DFT results

formula & symmetry & system & method & result \\
\hline
monoclinic ZrS$_{3}$ (zirconium trisulfide) & P2$_{1}$/m & +3% uniaxial deformation along [010] & r²SCAN+D3(BJ) & d$_{max}$ from Zr to its first coordination shell 2.716 Å; mean transverse strain ε$_{trans}$ -0.777 % \\
orthorhombic ZrRhPdAu intermetallic & Pmmm & - & r²SCAN & d$_{max}$ from Zr to its first coordination shell 2.919 Å \\
Zr3S3SeTe2 & Cm & -3% biaxial strain in the (001) plane & r²SCAN+D3(BJ) & d$_{max}$ from Zr to its first coordination shell 2.931 Å; lattice strain perpendicular to the (001) planes 1.363 % \\
monoclinic SrZrSi$_{2}$O$_{7}$ & C2 & (001) biaxial strain, ε = +2% & r²SCAN & d$_{max}$ from Zr to its first coordination shell 2.158 Å; lattice strain perpendicular to the (001) planes -2.099 % \\